Calculated properties

[MACE-MPA-0 (machine-learned potential)] tetragonal Ta₂RuPdSn₂ in I-42d: G_Hill = 49.79 GPa, Hill Young's modulus EH = 136.6 GPa, C11 = 242.4 GPa, C12 = 146.5 GPa, C13 = 145.7 GPa, C33 = 242.6 GPa
[DFT (PBEsol)] monoclinic La₂Ru₂Ga₂C in C2/m: minimum optical phonon frequency ω_min at the Γ point (imaginary modes negative) = 92.08 cm-1
[LMBJ] orthorhombic In₂PAs in Pmc2₁: theoretical largest gap near EF = 1.042 eV, theoretical electronic gap between occupied and empty levels = 1.042 eV
[r2SCAN meta-GGA] C15 TaV2 in Fd-3m, Sc substituting for V, 1 in 16: substitutional energy = 2.3 eV
[r2SCAN meta-GGA] hexagonal MgTi₅ in P-6m2, neutral Ti antisite on the Mg site, calculated in a cell of 24 atoms (remark: doubtful: the cell, or its vacuum, may be too small for this result): mean outward NN displacement Δr around the defect = -0.045 Å
[HSE06 hybrid DFT] AlB2-type manganese diboride in P6/mmm, Zn at the Mn position, 1 out of 8: N(E) within ~0.4 eV of EF = 0.130 states/eV per atom, spin polarization near the Fermi level = -20.24 %, total spin moment per cell = 4.394 μ_B, maximum atom-resolved spin moment = 3.813 μ_B
[r2SCAN meta-GGA] rhombohedral Ni₂ZrSnO₆ in R3, neutral Zr antisite on the Ni site (site 1 of 2), calculated in a cell of 40 atoms (remark: not the ground state): mean outward NN displacement Δr around the defect = -0.009 Å, maximum change in position of a host atom = 0.134 Å
[DFT (PBEsol)] Cs2WOBr2Cl3 in Fmm2: ΔH_mix relative to Cs₂WOBr₅ (I4mm) and Cs₂WOCl₅ (I4mm) = 1.496 meV atom⁻¹
[r2SCAN meta-GGA] orthorhombic KCNS, (010) surface plane, 16.4-Å-thick slab: theoretical bandgap energy = 4.6 eV
[r2SCAN+SOC] tetragonal Pd₉Sn₂Bi in P4/mmm, Al at the Sn position, 1 out of 4 (remark: doubtful: it includes the strain energy of another functional's geometry): substitutional energy = -0.6 eV
[optB86b-vdW] cubic HfIr₂Zn in Fm-3m, (110) surface plane, 8.8-Å-thick slab: N(E) within ~0.2 eV of EF = 0.469 states/eV per atom
[r2SCAN meta-GGA] Ca3Zn2Si4 in C2/m: a = 11.18 Å, unit-cell edge length b = 4.121 Å, c lattice constant = 8.244 Å, calculated density = 3.207 g/cm3, mean nearest-neighbour (NN) spacing = 2.622 Å, conventional-cell β = 97.67 °
[r2SCAN meta-GGA] ZrTiSe4 in P2/m, Sn substituting for Se (next to 1 Ti and 2 Zr), 1 in 16 (remark: doubtful: it includes the strain energy of another functional's geometry): substitutional energy = 2.8 eV
[PET-OMAD-S (machine-learned potential)] Zr5TiSn2 in Pm: bulk elastic modulus = 104 GPa
[DFT (PBEsol)] monoclinic CdZn₃S₂Te₂ in Pm, neutral Zn antisite on the S site (next to 1 Cd and 3 Zn), 32-atom cell, μi = μi(pure element): formation energy = 3.7 eV
[r2SCAN meta-GGA] orthorhombic CaAuIn₂ in Cmcm: formation energy = -0.6 eV per atom
[rev-vdW-DF2] SiSbTe3 in Cm: a = 7.048 Å, unit-cell edge length b = 4.068 Å, c lattice constant = 10.39 Å, calculated density = 6.095 g/cm3, mean nearest-neighbour (NN) spacing = 2.897 Å, average nearest-neighbor distance around Si (CN = 6) = 2.861 Å
[SevenNet-l3i5 (machine-learned potential)] rhombohedral BaSrSe₂O₆ in R-3, neutral H interstitial, 30-atom cell, μi = μi(pure element): formation energy = 0.4 eV
[rVV10] monoclinic Sn₂Mo₂S₅Se₃ in Cm, 2D sheet, 2L: theoretical bandgap energy = 0.2 eV
[r2SCAN+D4] tetragonal AgCuAsO₄ in I-4, neutral Li interstitial, 28-atom cell, μi = μi(pure element) (remark: doubtful: it includes the strain energy of another functional's geometry): formation energy = -3.0 eV
[HSEsol] Sc2AlNbO7 in Cm, (010) surface, 13.3 Å film: electron affinity (EA) = 2.0 eV
[HSE06 hybrid DFT] monoclinic BaLa₂SnO₆ in P2₁/c, (001) surface plane, 13.1-Å-thick slab: theoretical min. direct gap = 3.751 eV
[mBEEF] cubic MoCu₃Te₄ in P-43m, neutral native Cu interstitial, calculated in a cell of 32 atoms: N(E) within ~0.4 eV of EF = 0.706 states/eV per atom
[DFT (PBEsol)] FeCo3B4 in Pm, Cu substituting for Co (site 3 of 3), 8.33% Cu: N(E) within ~0.4 eV of EF = 0.567 states/eV per atom, spin polarization near the Fermi level = -15.59 %, total spin moment per cell = 1.669 μ_B, maximum atom-resolved spin moment = 0.628 μ_B